First-principles data

rev-vdW-DF2 gives a two-dimensional crystal of PbSi3C3Sn (R3m) (2L) an average nearest-neighbor distance of 2.061 angstrom, a distance between the outermost atomic planes of 25.03 angstrom and an average layer-to-layer distance of 14.36 angstrom.

GFN1-xTB (tight binding) predicts that Si7Ge (P-43m) has an average volume per atom of 22 Å^3/atom.

PBE gives the (100) surface of Pb2SnTiO6 (I4/m) (8.5 Å film) a surface energy of 0.8 J m-2.

r2SCAN gives a (11-20)-oriented surface of TlIn2P3 (P3m1) (6.3 Å thick film) (remark: doubtful: it includes the strain energy of another functional's geometry) a surface energy of 0.7 J m-2.

PET-OMat-S (machine-learned potential) predicts that Ag3Au3In2 (Pmm2) (remark: doubtful: it relaxed to a cell whose proportions differ from the given one's by over 8%) has a modulus of rigidity (Hill average) of 14.89 GPa, an isotropic Young's modulus in the Voigt–Reuss–Hill (VRH) scheme of 42.02 GPa, a highest zone-center phonon frequency of the computed cell of 166.1 cm^-1, a Poisson's ratio (Hill) of 0.411, a longitudinal sound speed in the polycrystalline material of 2.857 km s⁻¹ and a transverse sound velocity v_t of the polycrystalline aggregate of 1.110 km s⁻¹.

PBE predicts that nitrogen incorporated on the oxygen sublattice (N_{O}) (next to 1 W) in WMoO6 (P4cc) (substitution level 1/24) has a maximum local spin moment of 0.739 μB.

PBE+D3(BJ) gives a two-dimensional crystal of As (Cmce) (1-layer-thick film) an average nearest-neighbor distance of 2.471 angstrom, a distance between the outermost atomic planes of 2.413 angstrom, a unit-cell edge length a of 3.732 angstrom and a lattice constant b of 4.441 angstrom.

PBEsol predicts that a (001)-oriented surface of rocksalt PbSe (Fm-3m) (18.3 Å thick film) has an average nearest-neighbor distance of 2.910 angstrom, a film thickness t from the outermost nuclear positions of 15.15 angstrom and a min. internuclear distance of 2.865 angstrom.

PBEsol predicts that ZrTa2C3 (I4/mmm) has a N(E) within ~0.2 eV of E_F of 0.299 states/eV per atom.

r2SCAN+D4 predicts that the (110) surface of LaOBiTe2 (P4/nmm) (8.5 Å film) has an IP of 4.5 eV.

PBE+D3 gives a (010)-oriented surface of SnGe2N4 (P21/m) (6.4 Å thick film) a theoretical energy gap of 0.6 eV.

PET-OMat-S (machine-learned potential) gives a neutral gallium-site vacancy (V_{Ga}) in ScGaAl2O6 (R3) (40-atom cell, μ_i = μ_i(pure element)) a defect formation energy of 7.9 eV.

MACE-MPA-0 (machine-learned potential) gives MoSi3C4 (P3m1) a C44 of 95.88 GPa, a Poisson's ratio (Hill) of 0.245, a longitudinal sound speed in the polycrystalline material of 8.960 km s⁻¹, a transverse sound velocity v_t of the polycrystalline aggregate of 5.207 km s⁻¹ and a Debye temperature from elastic constants of 773.2 K.

MACE-MPA-0 (machine-learned potential) predicts that GaB5Sb5As (Cm) has a modulus of rigidity (Hill average) of 41.47 GPa, an isotropic Young's modulus in the Voigt–Reuss–Hill (VRH) scheme of 109.1 GPa, a highest zone-center phonon frequency of the computed cell of 466.6 cm^-1, an alloy formation enthalpy from the Cm parent compounds GaB5As6 and GaB5Sb6 of 20.81 meV per atom, a Poisson's ratio (Hill) of 0.316 and a H_V (empirical estimate) of 6.263 GPa.

PET-OMAD-S (machine-learned potential) gives a (100)-oriented surface of NaGa4 (I4/mmm) (4.2 Å thick film) a surface energy of 0.6 J m-2.

r2SCAN gives the (001) surface of W2Ag (Fmmm) (13.9 Å film) an electron work function of 5.8 eV.

PBE+D3 predicts that a two-dimensional crystal of AuAlSe2 (Pmn21) (3L) (remark: doubtful) has an electron affinity of 4.7 eV.

PBE predicts that a (11-20)-oriented surface of Pb2SSe (R-3m) (6.4 Å thick film) has an electron work function of 4.1 eV.

PBE gives In3AlP4 (Amm2) a ρ_calc of 4.125 g/cm3, an average nearest-neighbor distance of 2.480 angstrom, a unit-cell edge length a of 4.130 angstrom, a lattice constant b of 8.263 angstrom, a length of lattice vector c of 11.69 angstrom and an avg. distance from In to its 4 NNs of 2.563 angstrom.

LDA gives a (11-20) slab of NiCu (~7 Å slab cut parallel to {110} of the cubic parent structure, with Ag occupying the outermost Cu sites) a N(E) within ~0.2 eV of E_F of 1.098 states/eV per atom, a spin polarization near E_F of -52.64 % and a maximum local spin moment of 0.472 μB.

PBE predicts that NaLi3H4 (Pm-3m) has a conduction-band effective mass of 0.39 m₀.

PBEsol gives a (110)-oriented surface of GaAs (12.1 Å thick film) an electron affinity of 4.1 eV. In the lab, the (110) surface of GaAs (F-43m) shows an electron affinity of 4.07 eV (single crystal, (110) face, photoelectric threshold minus gap).

r2SCAN gives a (010)-oriented surface of ZrTiSi2 (Pmn21) (6.8 Å thick film) a N(E) within ~0.2 eV of E_F of 0.462 states/eV per atom.

PBEsol gives a (11-20)-oriented surface of In2Ga2AlSb5 (R3m) (4.5 Å thick film) an electron affinity of 3.8 eV.